Computed values

With PBEsol on r²SCAN geometries, we obtain for Li impurity in NbN (niobium(III) nitride) in P-6m2 (chemical potentials bounded by the elemental phases or spontaneous vacancy formation, competing compounds not considered) (remark: the same calculation in r2SCAN missed its lab check) an equilibrium activation energy of diffusion by Nb vacancies, from its most stable site (Nb-rich) of 5.40 eV and an equilibrium activation energy of diffusion by Nb vacancies, from its most stable site (N-rich) of 2.74 eV.